Calculated properties

Within DFT-PBEsol, InAlO3 (Pm-3m, cubic) is found to have a density of states within about 0.2 eV of the Fermi level of 0.232 states/eV per atom, a shear modulus (Hill average) of 89.40 GPa, a Young's modulus (Hill average) of 232.7 GPa, an elastic constant C11 of 297.3 GPa, an elastic constant C12 of 144.7 GPa and an elastic constant C44 of 99.35 GPa.
Within DFT-r2SCAN, Cu2CdSnO4 (P-3m1, trigonal) is found to have a density of states within about 0.2 eV of the Fermi level of 0.342 states/eV per atom, a spin polarisation near the Fermi level of -64.66 % and a largest spin moment on one atom of 0.179 μB.